Calculated properties

Compound; Symmetry; Case; Method; Remark; Barrier height for migration [eV]
HfO2; Pca21; Au migration by the interstitial mechanism, path: the lowest for long-range travel along one line, charge +3; PBEsol; not checked against measurements; 1.93